With r²SCAN, we obtain for ordered In0.5Al0.5P (No. 115) (fixed GaAlP2 cell) a hole effective mass m_h* harmonically averaged over directions of 0.298 m_e.
Calculations on zinc(II) oxide with RPBE yield a hole effective mass m_h* harmonically averaged over directions of 0.534 m_e. Experiment gives it a hole mass of 0.59 m_e (wurtzite, single value).
With rSCAN, we obtain for zinc-blende beryllium selenide (No. 216) (-2.25% biaxial (001) strain at constant perpendicular cell length) a hole effective mass m_h* harmonically averaged over directions of 0.359 m_e, an E_strain of 11.01 meV/atom and a mean in-plane stress (negative in compression) of -4.660 GPa.
Calculations on InScN2 (P3m1) with GGA-PBE (remark: doubtful) yield a hole effective mass m_h* harmonically averaged over directions of 0.588 m_e.
Calculations on lanthanum oxyselenide (No. 164) (+2.25% [0001] uniaxial strain) with LDA yield a hole effective mass m_h* harmonically averaged over directions of 0.795 m_e.
With WC, we obtain for CsK2P (No. 225) (remark: doubtful) a hole effective mass m_h* harmonically averaged over directions of 0.844 m_e.
Calculations on YGaN2 (No. 115) (-0.75% biaxial strain parallel to (110)) with LAK yield a hole effective mass m_h* harmonically averaged over directions of 1.489 m_e, an E_strain of 0.664 meV/atom and a mean in-plane stress (negative in compression) of -0.921 GPa.
Calculations on ordered Mg0.5Cd0.5Te (No. 115) with GGA-PBE yield a hole effective mass m_h* harmonically averaged over directions of 0.289 m_e.
Calculations on wurtzite Si0.5Ge0.5 (No. 186) (-1.6% biaxial strain parallel to (0001)) with GFN1-xTB (tight binding) yield a hole effective mass m_h* harmonically averaged over directions of 0.278 m_e, an E_strain of 6.365 meV/atom and a mean in-plane stress (negative in compression) of -2.821 GPa.
Calculations on ordered Mg0.5Cd0.5Se (No. 156) with LDA yield a hole effective mass m_h* harmonically averaged over directions of 0.325 m_e.
Calculations on antifluorite lithium selenide with GGA-PBEsol yield a hole effective mass m_h* harmonically averaged over directions of 0.557 m_e, a modulus of rigidity (Hill average) of 26.89 GPa, a VRH-averaged elastic modulus E of 64.30 GPa, an elastic tensor component C11 of 68.32 GPa and an elastic tensor component C12 of 18.64 GPa.
With LDA, we obtain for wurtzite CdSe (P63mc) (at 3 GPa) a hole effective mass m_h* harmonically averaged over directions of 0.148 m_e. Experiment gives CdSe (P63mc) at ambient pressure a hole mass of 0.6 m_e (density-of-states).
Calculations on K2PdF4 (P4/mmm) with GGA-PBE (remark: doubtful) yield a hole effective mass m_h* harmonically averaged over directions of 1.478 m_e.
With GGA-PBE, we obtain for BaSr3Cl8 (Pm-3m) a hole effective mass m_h* harmonically averaged over directions of 1.148 m_e and a SrCl2–BaCl2 mixing energy (Fm-3m endmembers as reference) of 5.851 meV/atom.
Calculations on BeCdSSe (No. 156) with GLLB-SC yield a hole effective mass m_h* harmonically averaged over directions of 0.467 m_e.
With r²SCAN, we obtain for w-boron nitride (No. 186) a hole effective mass m_h* harmonically averaged over directions of 0.662 m_e.
Calculations on aluminum nitride (+1% biaxial strain parallel to (10-10)) with PBE+D4 yield a hole effective mass m_h* harmonically averaged over directions of 0.665 m_e, an E_strain of 2.515 meV/atom and a mean in-plane stress (negative in compression) of 3.966 GPa.
With GGA-PBEsol, we obtain for zinc sulphide (No. 216) (fixed ZnSe cell) a hole effective mass m_h* harmonically averaged over directions of 0.322 m_e. When unstrained ZnS (zincblende, F-43m) is measured, the hole mass is 0.59 m_e (300 K).
Calculations on KInSe2 (No. 140) with SCAN yield a hole effective mass m_h* harmonically averaged over directions of 0.821 m_e.
With GGA-PBE, we obtain for B3 aluminium phosphide a hole effective mass m_h* harmonically averaged over directions of 0.341 m_e.
With LDA, we obtain for TiSi3C4 (P-4m2) (-2% biaxial strain in the (001) plane) a hole effective mass m_h* harmonically averaged over directions of 0.630 m_e.
With GLLB-SC, we obtain for ScAgSe2 (No. 164) (+0.75% biaxial strain parallel to (0001)) a hole effective mass m_h* harmonically averaged over directions of 0.304 m_e.
Calculations on cubic cerium dioxide (+2.25% biaxial strain parallel to (001)) with GGA-PBEsol yield a hole effective mass m_h* harmonically averaged over directions of 1.422 m_e, an E_strain of 15.18 meV/atom and a mean in-plane stress (negative in compression) of 8.435 GPa.
Calculations on strontiofluorite (strontium fluoride) (-1.5% biaxial strain parallel to (110)) with r²SCAN yield a hole effective mass m_h* harmonically averaged over directions of 2.168 m_e.